Calculations on Ge_As (next to 4 In) in In3GaPAs3 (P1) (1 of 12 replaced) with DFT (r2SCAN) yield an energy of substitution of 1.58 eV.

Calculations on Si_Ge in ScNi9Ge2 (P4/mmm) (1 of 8 replaced) with PET-OMat-S (machine-learned potential) yield an energy of substitution of -0.62 eV.